Calculated properties

r2SCAN meta-GGA predicts that Hf6FeSi2 (P-62m) has a mean Bader charge (Hf) of 1.02 e, a mean Bader charge (Fe) of -2.13 e and a mean Bader charge (Si) of -2.00 e.
r2SCAN meta-GGA predicts that Rh4RuV (Cmmm) has a mean Bader charge (V) of 1.28 e, a mean Bader charge (Ru) of -0.13 e and a mean Bader charge (Rh) of -0.29 e.
r2SCAN+rVV10 predicts that PtCo5Se12 (C2/m) has a mean Bader charge (Co) of 0.53 e, a mean Bader charge (Pt) of 0.11 e and a mean Bader charge (Se) of -0.23 e.
r2SCAN meta-GGA gives Zr2Pd3Cu2 (C2/m) a mean Bader charge (Zr) of 1.64 e, a mean Bader charge (Pd) of -0.75 e and a mean Bader charge (Cu) of -0.51 e.
r2SCAN meta-GGA gives SnGa2 (Fd-3m) a mean Bader charge (Ga) of -0.06 e and a mean Bader charge (Sn) of 0.13 e.
r2SCAN+U predicts that VCaLiF6 (P312) has a mean Bader charge (Li) of 0.92 e, a mean Bader charge (Ca) of 1.72 e, a mean Bader charge (V) of 2.12 e and a mean Bader charge (F) of -0.79 e.
r2SCAN+rVV10 predicts that C7H5N3O (P21/c) has a mean Bader charge (C) of 0.40 e, a mean Bader charge (H) of 0.21 e, a mean Bader charge (O) of -0.74 e and a mean Bader charge (N) of -1.03 e.
r2SCAN meta-GGA gives Ti8GaSb2 (C2/m) a mean Bader charge (Ti) of 0.59 e, a mean Bader charge (Ga) of -1.52 e and a mean Bader charge (Sb) of -1.61 e.
r2SCAN meta-GGA gives Sr6Ge5N2 (Pmmn) a mean Bader charge (Sr) of 1.37 e, a mean Bader charge (Ge) of -0.91 e and a mean Bader charge (N) of -1.82 e.
r2SCAN meta-GGA gives OsRa2H6 (Fm-3m) a mean Bader charge (Ra) of 1.48 e, a mean Bader charge (Os) of 0.08 e and a mean Bader charge (H) of -0.51 e.
r2SCAN meta-GGA gives HfZnF6 (R-3) a mean Bader charge (Zn) of 1.57 e, a mean Bader charge (Hf) of 2.94 e and a mean Bader charge (F) of -0.75 e.
r2SCAN meta-GGA gives BeSr2Si2O7 (P-421m) a mean Bader charge (Sr) of 1.65 e, a mean Bader charge (Be) of 1.77 e, a mean Bader charge (Si) of 3.30 e and a mean Bader charge (O) of -1.67 e.
r2SCAN meta-GGA predicts that AuZrGe (Pnma) has a mean Bader charge (Zr) of 1.53 e, a mean Bader charge (Au) of -1.05 e and a mean Bader charge (Ge) of -0.47 e.
r2SCAN meta-GGA gives Sc2Gd2BaO7 (P42/mnm) a mean Bader charge (Ba) of 1.54 e, a mean Bader charge (Gd) of 2.13 e, a mean Bader charge (Sc) of 2.06 e and a mean Bader charge (O) of -1.42 e.
r2SCAN meta-GGA gives Sn3In13 (Amm2) a mean Bader charge (In) of 0.03 e and a mean Bader charge (Sn) of -0.15 e.
r2SCAN meta-GGA predicts that ordered Hf0.5Zr1.5C (P-3m1) has a mean Bader charge (Hf) of 0.89 e, a mean Bader charge (Zr) of 1.19 e and a mean Bader charge (C) of -2.23 e.
r2SCAN meta-GGA gives In2Pd4YCa (P-6m2) a mean Bader charge (Ca) of 1.40 e, a mean Bader charge (Y) of 1.78 e, a mean Bader charge (Pd) of -0.94 e and a mean Bader charge (In) of 0.30 e.
r2SCAN+rVV10 gives InBiNa2Se4 (P2/m) a mean Bader charge (Na) of 0.85 e, a mean Bader charge (Bi) of 1.19 e, a mean Bader charge (In) of 1.27 e and a mean Bader charge (Se) of -1.04 e.
r2SCAN+U+rVV10 predicts that VK2Br4 (Cmmm) has a mean Bader charge (K) of 0.84 e, a mean Bader charge (V) of 1.36 e and a mean Bader charge (Br) of -0.76 e.
r2SCAN meta-GGA gives Nb6CoGa2 (P-62m) a mean Bader charge (Nb) of 0.63 e, a mean Bader charge (Co) of -1.50 e and a mean Bader charge (Ga) of -1.14 e.
r2SCAN meta-GGA gives MgSc5As6 (C2/m) a mean Bader charge (Sc) of 1.68 e, a mean Bader charge (Mg) of 1.66 e and a mean Bader charge (As) of -1.68 e.
r2SCAN+rVV10 predicts that Mg2CdBr6·12H2O (R-3) has a mean Bader charge (Mg) of 1.79 e, a mean Bader charge (Cd) of 1.10 e, a mean Bader charge (O) of -1.28 e, a mean Bader charge (H) of 0.61 e and a mean Bader charge (Br) of -0.67 e.
r2SCAN meta-GGA gives GaNi2YSi (P4/nmm) a mean Bader charge (Y) of 1.75 e, a mean Bader charge (Ni) of -0.76 e, a mean Bader charge (Ga) of -0.10 e and a mean Bader charge (Si) of -0.13 e.
r2SCAN meta-GGA gives Pt2BaGeSb (P21/m) a mean Bader charge (Ba) of 1.30 e, a mean Bader charge (Pt) of -0.95 e, a mean Bader charge (Ge) of 0.27 e and a mean Bader charge (Sb) of 0.33 e.
r2SCAN meta-GGA predicts that Zn12AgCu6 (R-3) has a mean Bader charge (Cu) of -0.16 e, a mean Bader charge (Ag) of -0.39 e and a mean Bader charge (Zn) of 0.11 e.
r2SCAN meta-GGA predicts that AlCuGd (P-62m) has a mean Bader charge (Gd) of 1.35 e, a mean Bader charge (Cu) of -1.57 e and a mean Bader charge (Al) of 0.22 e.
r2SCAN meta-GGA gives Ga3Zr4 (P6/mmm) a mean Bader charge (Zr) of 0.71 e and a mean Bader charge (Ga) of -0.95 e.
r2SCAN+rVV10 predicts that NiSrSb (C2/m) has a mean Bader charge (Sr) of 1.38 e, a mean Bader charge (Ni) of -0.45 e and a mean Bader charge (Sb) of -0.93 e.
r2SCAN+U gives Tl3SnV2F9 (P-3m1) a mean Bader charge (Tl) of 0.86 e, a mean Bader charge (Sn) of 1.68 e, a mean Bader charge (V) of 1.62 e and a mean Bader charge (F) of -0.83 e.
r2SCAN meta-GGA predicts that SrBaSiO4 (P212121) has a mean Bader charge (Ba) of 1.59 e, a mean Bader charge (Sr) of 1.65 e, a mean Bader charge (Si) of 3.28 e and a mean Bader charge (O) of -1.63 e.
r2SCAN meta-GGA predicts that Sc2FeIr9 (P4/mmm) has a mean Bader charge (Sc) of 1.64 e, a mean Bader charge (Fe) of 0.92 e and a mean Bader charge (Ir) of -0.47 e.
r2SCAN+rVV10 gives C8H3NOS2 (P21/c) a mean Bader charge (C) of 0.20 e, a mean Bader charge (H) of 0.10 e, a mean Bader charge (O) of -1.18 e, a mean Bader charge (N) of -1.27 e and a mean Bader charge (S) of 0.28 e.